Q: What does LDA give for a Zn-on-Ga substitution (ZnGa) in Sc5Ga2Te in Fmmm (1 in every 8 substituted)?
A: The density of electronic states g(E) within roughly 0.4 eV on either side of the Fermi level is 1.184 states/eV per atom.

Q: What does LDA give for a neutral H interstitial in Ti7Co3 in P63mc (40-atom cell)?
A: The density of electronic states g(E) within roughly 0.4 eV on either side of the Fermi level is 1.225 states/eV per atom.

Q: What does GGA-PBEsol give for the neutral Al vacancy (VAl) in BaMgZn2Al2 in P-3m1 (24-atom host supercell)?
A: The density of electronic states g(E) within roughly 0.4 eV on either side of the Fermi level is 0.486 states/eV per atom.

Q: What does GGA-PBEsol give for a Si-on-Ga substitution (SiGa) (site 1 of 3) in Sr2PtPd3Ga4 in P-4m2 (1 in every 16 substituted)?
A: The density of electronic states g(E) within roughly 0.4 eV on either side of the Fermi level is 0.513 states/eV per atom.

Q: What does HSE give for a neutral Si antisite on the Fe site (SiFe) in CaFe2SiP in I4mm (25-atom host supercell)?
A: The density of electronic states g(E) within roughly 0.4 eV on either side of the Fermi level is 0.437 states/eV per atom.

Task: estimate the mBEEF result for a Zn-on-Pt substitution (ZnPt) in WPt4 in C2/m (1 in every 24 substituted).
Answer: density of electronic states g(E) within roughly 0.4 eV on either side of the Fermi level 0.702 states/eV per atom

Q: What does GGA-PBEsol give for Ag substituting for Au in Y3AuZn2 in P-3m1 (1 in 6)?
A: The density of electronic states g(E) within roughly 0.4 eV on either side of the Fermi level is 0.839 states/eV per atom.

Task: estimate the SOGGA11 result for a neutral Mg antisite on the Si site (MgSi) (3-fold site) in MgLaSi2 in I41/amd (32-atom host supercell).
Answer: density of electronic states g(E) within roughly 0.4 eV on either side of the Fermi level 0.262 states/eV per atom

Task: estimate the r2SCAN+SOC result for a neutral Ag antisite on the Y site (AgY) in Y2PtAg in P4/mmm (32-atom host supercell).
Answer: density of electronic states g(E) within roughly 0.4 eV on either side of the Fermi level 0.600 states/eV per atom

Task: estimate the HSE result for VCrPd6 in P4/mmm.
Answer: density of electronic states g(E) within roughly 0.4 eV on either side of the Fermi level 0.518 states/eV per atom, spin polarisation near the Fermi level 24.70 % and maximum site-projected spin moment 3.659 μB

Q: What does r²SCAN give for CaNi2SiAs in I4mm?
A: The density of electronic states g(E) within roughly 0.4 eV on either side of the Fermi level is 0.596 states/eV per atom.

Q: What does GGA-PBEsol give for La3YSc2O6 in C2/m?
A: The density of electronic states g(E) within roughly 0.4 eV on either side of the Fermi level is 0.335 states/eV per atom and the mixing enthalpy with respect to R-3m LaYO2 and R-3m LaScO2 is 4.886 meV atom⁻¹.

Task: estimate the HSE12s result for a C-on-B substitution (C_{B}) in V5BGe3 in P63/mcm (1 in every 4 substituted).
Answer: density of electronic states g(E) within roughly 0.4 eV on either side of the Fermi level 0.520 states/eV per atom

Q: What does GGA-PBEsol give for an Al-on-Ni substitution (AlNi) in KNi2Sb2P2 in Immm (dopant: Al, 12.5%)?
A: The density of electronic states g(E) within roughly 0.4 eV on either side of the Fermi level is 0.377 states/eV per atom.

Task: estimate the r²SCAN result for a Ba-on-La substitution (BaLa) in LaAu5 in P6/mmm (1 in every 6 substituted).
Answer: density of electronic states g(E) within roughly 0.4 eV on either side of the Fermi level 0.489 states/eV per atom

Task: estimate the r²SCAN result for a neutral Cr vacancy (next to 3 Cr, 5 Mo and 6 W) in WMoCr in P3m1 (36-atom cell).
Answer: density of electronic states g(E) within roughly 0.4 eV on either side of the Fermi level 0.568 states/eV per atom